Task: estimate the r2SCAN+rVV10 result for Ba6Te2Se3S in C2/m.
Answer: formation energy -2.3 eV per atom

Task: estimate the r²SCAN result for ordered Cu4Se0.5S2.5 in F-43m.
Answer: formation energy -0.2 eV per atom

Task: estimate the r²SCAN result for SrRhPdSn2 in P4/nmm.
Answer: formation energy -0.7 eV per atom

Task: estimate the r²SCAN result for La4Y5Sc2 in C2/m.
Answer: formation energy 0.1 eV per atom

Q: What does r²SCAN give for V4Ir5Al in P4/mmm?
A: The formation energy is -0.7 eV per atom.

Task: estimate the r²SCAN result for indium oxyfluoride in Fddd.
Answer: formation energy -2.3 eV per atom

Task: estimate the r²SCAN result for Hf4Rh7Si6 in Im-3m.
Answer: formation energy -1.0 eV per atom

Q: What does r²SCAN give for K3Cu8Se6 in C2/m?
A: The formation energy is -0.6 eV per atom.

Q: What does r2SCAN+U give for KPuI4 in Cmc21?
A: The formation energy is -1.5 eV per atom.

Q: What does r²SCAN give for Zr6ZnN in P-1?
A: The formation energy is -0.5 eV per atom.

Q: What does r²SCAN give for Ta3WRu2 in Imma?
A: The formation energy is -0.4 eV per atom.

Q: What does r²SCAN give for Y2Ti3Si4 in P2_1/c?
A: The formation energy is -0.9 eV per atom.